crystal & symmetry & system & method & remark & result \\
\hline
Pt2Si3 & P63/mmc & - & HSE12s & - & average DOS within approximately ±0.4 eV of the Fermi level 0.218 states/eV per atom \\
Nb3Co8Pt & P3m1 & Mo substituting for Nb (next to 12 Co, 1 Nb and 3 Pt), 1 in 9 & r2SCAN meta-GGA & not the ground state & average DOS within approximately ±0.4 eV of the Fermi level 1.054 states/eV per atom; spin polarization around the Fermi energy -31.55 %; net magnetic moment of the simulation cell (spin only) 42.49 μ_B; maximum local spin moment 1.873 μ_B \\
ScHfZr6 & P-6m2 & Ta substituting for Zr (site 1 of 2), 1 in 18 & rev-vdW-DF2 & - & average DOS within approximately ±0.4 eV of the Fermi level 1.014 states/eV per atom \\
Hf6RuIn2 & P-62m & - & r2SCAN+SOC & - & average DOS within approximately ±0.4 eV of the Fermi level 0.945 states/eV per atom \\
LuCu6O8 & I4/mmm & N substituting for O, 1 in 16 & r2SCAN meta-GGA & - & average DOS within approximately ±0.4 eV of the Fermi level 0.434 states/eV per atom \\
AuIn2 & Fm-3m & Ge substituting for Au, 1 in 8 & HSEsol & - & average DOS within approximately ±0.4 eV of the Fermi level 0.303 states/eV per atom \\
Ba3Zr2TaO9 & P-3m1 & Y substituting for Zr, 1 in 4 & r2SCAN meta-GGA & - & average DOS within approximately ±0.4 eV of the Fermi level 0.147 states/eV per atom \\
hexagonal NiTa3S6 & P6322 & point defect Ni_Ta^{×} (site 2 of 2), 40-atom simulation cell & r2SCAN meta-GGA & - & average DOS within approximately ±0.4 eV of the Fermi level 0.373 states/eV per atom; spin polarization around the Fermi energy -6.97 %; net magnetic moment of the simulation cell (spin only) 6.527 μ_B; maximum local spin moment 1.176 μ_B \\
monoclinic TiZrSe4 & P2/m & point defect Ga_Ti, 1-in-4 replacement & optB86b-vdW & - & average DOS within approximately ±0.4 eV of the Fermi level 0.269 states/eV per atom \\
monoclinic Ga2Ru2Ca3Sr & Cm & - & HSE03 & - & average DOS within approximately ±0.4 eV of the Fermi level 0.585 states/eV per atom; Sr2RuGa–Ca2RuGa mixing energy (R3m endmembers as reference) 1.759 meV atom⁻¹ \\
monoclinic In5As3Sb2 & C2/m & point defect As_In^{×} (site 1 of 3), 30-atom simulation cell & DFT (PBEsol) & - & average DOS within approximately ±0.4 eV of the Fermi level 0.503 states/eV per atom \\
trigonal AuPd2Te6 & P-31m & point defect V_Te^{×}, 27-atom simulation cell & SOGGA11 & doubtful: the cells may differ in a second way, such as a distortion that only some of them made, so their differences needn't come from the stated change & average DOS within approximately ±0.4 eV of the Fermi level 0.477 states/eV per atom \\
orthorhombic Sn2Rh2Cu & Pmma & point defect Sn_i^{×}, 30-atom simulation cell & N12 & - & average DOS within approximately ±0.4 eV of the Fermi level 0.458 states/eV per atom \\
Nb3Ru4In & R-3m & Pt substituting for Ru (next to 1 In, 7 Nb and 6 Ru), 1 in 16 & HSE12s & - & average DOS within approximately ±0.4 eV of the Fermi level 0.424 states/eV per atom \\
orthorhombic TlWO4 & Cmmm & - & HSE06 hybrid DFT & - & average DOS within approximately ±0.4 eV of the Fermi level 0.216 states/eV per atom \\
trigonal ZrHf4Se6Te4 & P3m1 & point defect O_i^{×}, 45-atom simulation cell & SCAN+rVV10 & - & average DOS within approximately ±0.4 eV of the Fermi level 0.178 states/eV per atom \\
CaY2Cu2Al7 & R-3m & Ga substituting for Al (6-fold site), 1 in 28 & HSE06 hybrid DFT & - & average DOS within approximately ±0.4 eV of the Fermi level 0.314 states/eV per atom \\
CoTeS2 & R-3m & - & HSE06 hybrid DFT & - & average DOS within approximately ±0.4 eV of the Fermi level 0.223 states/eV per atom \\
hexagonal Co3SnGe2 & P6/mmm & point defect In_Sn, 1-in-6 replacement & r2SCAN+SOC & - & average DOS within approximately ±0.4 eV of the Fermi level 0.493 states/eV per atom \\
La3CdO4 & Pm-3m & P substituting for O (next to 6 La), 12.5% P & r2SCAN-L & - & average DOS within approximately ±0.4 eV of the Fermi level 0.368 states/eV per atom \\
W2Ir3Zn & P4/mmm & neutral Ir vacancy (next to 4 Ir, 4 W and 4 Zn), 24-atom cell & DFT (PBEsol) & - & average DOS within approximately ±0.4 eV of the Fermi level 0.513 states/eV per atom \\
Sr2Cu4SnGe3 & P-4m2 & neutral Cu vacancy (site 2 of 3), 30-atom cell & r2SCAN+D3(BJ)-ATM & - & average DOS within approximately ±0.4 eV of the Fermi level 0.417 states/eV per atom \\
orthorhombic Ir2Si & Pnma & point defect Li_Si, 1-in-8 replacement & DFT (PBEsol) & - & average DOS within approximately ±0.4 eV of the Fermi level 0.485 states/eV per atom \\
U2PtC2 & I4/mmm & Zr substituting for U, 1 in 10 & DFT-LDA & - & average DOS within approximately ±0.4 eV of the Fermi level 1.761 states/eV per atom; spin polarization around the Fermi energy 39.78 %; net magnetic moment of the simulation cell (spin only) 8.489 μ_B; maximum local spin moment 0.781 μ_B \\